wurtzite ZnS with Ca on 33.3% of the cation sites (stress-free, one quasi-random Zn32Ca16S48 cell, uniform polarization reversal through the layered hexagonal structure) was studied in r2SCAN+rVV10, where its V_TS per cation equals 43.78 Å3, its c/a at the transition state equals 1.351 and its calculated band gap (at the transition state) equals 2.32 eV.
Within HSE06, the H_i–C_B complex in BN (F-43m, No. 216) (charge -1, spin 1/2, about Cs symmetry, nucleus: C with 1 H at 1.03 Å and 2 N at 1.44 Å, part of the defect and with the most spin) (remark: this charge is never the stable one) is found to have a ¹³C Fermi contact term a of 565 MHz, a ¹³C anisotropic hyperfine parameter b (A∥ = a + 2b) of 43.5 MHz, a Voronoi spin population of the atom of 0.452 electrons, a s-projected spin magnetization within the atom's PAW sphere of 0.080 electrons and an integrated p spin density inside the atomic PAW sphere of 0.247 electrons.
Within r2SCAN on r2SCAN+rVV10 geometries, a Si atom (in C3H9Si; bonded to 3 C, and to F of the surface) of reacted SiMe3Cl (split into C3H9Si (on F) and Cl (on Al)) on AlN(0001) surface with three F atoms per four surface Al atoms (surface coverage 1.00 nm⁻²) (remark: the slab has an unscreened polarization field; other products may be lower) is found to have a ground-state Bader charge of Si of 2.86 e, a Bader atomic charge q(Si) in the core-hole final state, hole charge counted of 1.97 e and a Bader electrons gained by the adsorbate upon core-hole creation (overestimates the charge transfer) of 0.16.
the reactant complex of the gas-phase ligand exchange AlH(CH3)Cl + BH3 → AlH2Cl + BH2CH3 (singlet) was studied in ωB97X-D3(BJ), where its B-C bond distance (bond that forms during the reaction) equals 3.50 Å and its Mayer bond order (MBO) of the B–C bond created during the reaction equals 0.00.
Be diffusing by the vacancy mechanism in Ru2Al3 (I4/mmm, No. 139) (substituting for Al, as a complex with a vacant Al site) was studied in PBEsol on r2SCAN geometries (remark: not checked against measurements; activation energies built on it missed their lab check), where its E_m in the (001) plane equals 0.92 eV, its upper bound on the 3D migration barrier equals 3.54 eV and its E_saddle,max (solute hops) − E_min (solute–vacancy pair) equals 0.92 eV.
a two-atom system of uncharged Re and Os in free space (energies in the center-of-mass system, collision at zero impact parameter, lowest state found) was studied in scalar-relativistic MP2 (remark: not checked against measurements; lacks spin-orbit coupling, which matters here; less sure, as one determinant describes the pair poorly; far from CCSD(T), as second order isn't enough), where its turning-point distance for a collision energy of 1 eV equals 1.675 Å and its turning-point distance for a collision energy of 3 eV equals 1.642 Å.
Within HSE06 on r2SCAN geometries, an O atom (neighbours Ga at 1.88 Å (which has 4 O), Zn at 1.93 Å (4 O), Zn at 2.09 Å (4 O), Zn at 2.10 Å (4 O); 1.54 Å from the defect) at an O vacancy (charge +2; the missing O was bonded to 1 Ga and 3 Zn; nearest metals Zn at 1.8 Å, Zn at 2.1 Å, Zn at 2.3 Å, Ga at 2.5 Å and Zn at 3.2 Å) in amorphous ternary oxide containing gallium and zinc in a mole ratio of 1 to 5 (remark: such values missed their lab check; a learned potential made the glass) is found to have a ¹⁷O quadrupole coupling constant (C_Q) of -3.20 MHz and an asymmetry parameter η of the electric field gradient tensor of 0.27.
An In atom (bonded to 5 O; to 6 O without the defect; 2.54 Å from the defect) at interstitial H (charge -1; as H on metal; nearest metals In at 1.9 Å, In at 1.9 Å, In at 2.5 Å, In at 3.1 Å and In at 3.4 Å) in amorphous ternary oxide containing indium and zinc in a mole ratio of 2 to 1 was studied in HSE06 on r2SCAN geometries (remark: such values missed their lab check, which had only other elements; a learned potential made the glass; the structure isn't a minimum in HSE06; usually not the lowest form at this charge; includes a lasting rearrangement of the glass), where its ¹¹⁵In quadrupole coupling C_Q (eQV_zz/h) equals -278 MHz.
Within DD-PBE0 on HSE06 geometries, the Zr_Hf–F_O complex in ferroelectric orthorhombic HfO2 (charge 0, spin 1/2, on the O site with 3 Hf at a mean 2.10 Å, about C1 symmetry, nucleus: Zr with 6 O at 2.10 to 2.38 Å and 1 F at 2.21 Å, part of the defect and with the most spin) (remark: hardly checked against measurements for such a metal; the electron may be partly the host's own; the orbital term is left out, and may be large; the isotropic part lacks core polarization) is found to have a ⁹¹Zr dipolar hyperfine term T (A∥ = a_iso + 2T) of -14.5 MHz.
Within ωB97M-V/C-PCM//B3LYP-D4, the aqueous cleavage of the Si-O bond of Si(OH)3-OC2H5 (a cluster model of deposited SiO2) by water (helped by H3PO4) (3 additional explicit water molecules, 1 M etchant, associative mechanism) (remark: this method missed its lab check) is found to have a ΔG of the reactant complex vs. separated reactants (25 °C) of 29.2 kJ mol⁻¹, a relative Gibbs energy of intermediate 1 (adduct, 25 °C, separated reactants = 0) of 68.7 kJ mol⁻¹, a free energy of the hydrogen-transfer transition state TS2 with respect to the isolated reactants at 25 °C of 71.3 kJ mol⁻¹, a ΔG(separated reactants → adduct Int2) at 25 °C of 68.5 kJ mol⁻¹ and a ΔG(separated reactants → product complex) at 25 °C of 5.5 kJ mol⁻¹.
Within HSE06-D3(BJ)//r2SCAN+rVV10 with a CCSD(T) cluster correction, the reaction Si(SiH3)4(g) + H* → Si(SiH3)3* + SiH4(g) (exchange with a surface group; the two bonds swap partners) at a surface Si atom on H-covered Si(111) (surface supercell of 1.15 nm²) (remark: not checked against measurements) is found to have an adsorption energy before reaction (negative if bound) of -0.49 eV, a reaction energy from separated reactants to separated products of -0.66 eV, a reaction energy from separated reactants to adsorbed products, before desorption of -0.81 eV and an E_des of the gaseous product of 0.15 eV.
NaTaO3 perovskite ((110) epilayer, -2% equibiaxial strain, Pnma, pseudocubic axes chosen so that a ≤ b) was studied in r2SCAN+rVV10 (remark: not checked against measurements), where its unit cell parameter a equals 3.859 Å, its length of lattice vector b equals 3.859 Å, its lattice constant c equals 3.790 Å, its formula unit volume V_fu equals 56.41 Å3, its mean metal–anion–metal bridging angle between octahedra equals 152.9 ° and its largest departure of a unit-cell angle from 90° equals 2.0 °.
Within optB88-vdW//rev-vdW-DF2, the reaction chd* → cyclo[CH2CHCHCHCHCH]* + H* on Ru(0001) precovered with 1.9 (Cp) per nm² (1.59 nm² cell, chd: 1,3-cyclohexadiene) (remark: the same calculation in rev-vdW-DF2 missed its lab check on clean surfaces' barriers) is found to have a forward barrier E_a,fwd, referenced to the adsorbed reactant of 0.18 eV.
Within PBEsol on HSE06 geometries, the F_O–B_Si complex in hafnon (HfSiO4) (charge -1, spin 1/2, about Cs symmetry, nucleus: O with 1 B at 1.44 Å and 2 Hf at 2.13 to 2.24 Å, 1.44 Å from the atom with the most spin) (remark: this charge is never the stable one) is found to have a Fermi contact hyperfine coupling a_iso of ¹⁷O of -40.2 MHz, an anisotropic ¹⁷O hyperfine coupling constant b (A∥ = a + 2b) of -5.30 MHz, a ¹⁷O nuclear quadrupole coupling e²Qq/h of -4.02 MHz and a Voronoi spin population of the atom of 0.042 electrons.
Within RPBE//rev-vdW-DF2, MoH2Cp2 adsorbed on Mo(110) precovered with 1.1 (Cp) per nm² (A = 1.75 nm²) (remark: the same calculation in rev-vdW-DF2 missed its lab check on clean surfaces; an adsorbate's ring lies on the surface, and has nearly left its metal; it may split as it lands; an adsorbed state may be short-lived) is found to have a change in adsorbate binding energy from the clean surface (positive = weakened, negative = strengthened) of 0.53 eV.
CH2CH(ads) → C2H2(ads) + H(ads) on Ti5Si3(0001) with mixed Si/Ti termination was studied in RPBE//rev-vdW-DF2 (remark: the program warned about an electronic state; no saddle, as the path falls straight to the products; the top lies below the separated reactants or products), where its barrier along the proposed path, relative to the adsorbed reactant equals -0.04 eV.